DFT results

C2HgN2S2 in C2/m, monoclinic by LDA => electron effective mass 0.80 m_0
C7H3IN4 in P21 by r2SCAN+D3(BJ) (remark: doubtful) => electron effective mass 9.02 m_0
Al2AsIn4P5 in P3m1, trigonal by r2SCAN => electron effective mass 0.11 m_0
C3H6O in P21/c, at 6 GPa by LDA (remark: doubtful) => electron effective mass 2.34 m_0
C5H4As2O3Se2 in P-1, triclinic, at a pressure of 2 GPa by LDA => electron effective mass 1.49 m_0
BiF6Tl in R-3, rhombohedral by AM05 => electron effective mass 0.83 m_0
C8H9NOS in P-1, at 3 GPa by r2SCAN+D3(BJ) (remark: doubtful) => electron effective mass 2.59 m_0
NaO3Sb in Cmcm, orthorhombic by PBEsol => electron effective mass 0.48 m_0
Al2Mg3P4 in C2/c, monoclinic, at a pressure of 6 GPa by PBEsol => electron effective mass 0.36 m_0
AuCa2ClO2 in R-3m, rhombohedral, -1% isotropic strain within the (0001) plane by PBEsol => electron effective mass 0.53 m_0
α-HgS by rev-vdW-DF2 (remark: doubtful: two programs disagree under rev-vdW-DF2) => electron effective mass 0.76 m_0; vs experimental value: HgS (β, F-43m): electron mass 0.028 m_e
Au2NaRb3Sb2 in Pm, monoclinic by v2-sregTM => electron effective mass 0.34 m_0